* cubic HfTaRe2 (Fm-3m): r²SCAN density 18.18 g/cm3, energy above the lowest-energy combination of other phases 7 meV atom⁻¹, E_coh 7.79 eV atom⁻¹, electronic DOS g(EF) 0.54 per eV per atom
* monoclinic ScIrO4 (P21/c): r²SCAN density 7.46 g/cm3, energy above the lowest-energy combination of other phases 29 meV atom⁻¹, E_coh 5.81 eV atom⁻¹
* SrCu2Sb2 (C2/m): r²SCAN density 6.71 g/cm3, energy above the lowest-energy combination of other phases -3 meV atom⁻¹, E_coh 3.44 eV atom⁻¹, electronic DOS g(EF) 0.21 per eV per atom
* tetragonal LiYbO2 (I41/amd): r²SCAN density 7.35 g/cm3, energy above the lowest-energy combination of other phases 14 meV atom⁻¹, E_coh 5.23 eV atom⁻¹